First-principles data

MgLu2HfO6 [R-3] by optB86b-vdW (remark: doubtful: it includes the strain energy of another functional's geometry) => formation energy from the elements -3.53 eV atom⁻¹